DFT results

At the HISS+SOC level, orthorhombic AgPdSc4 in Cmmm shows a calculated bandgap energy of 0.00 eV.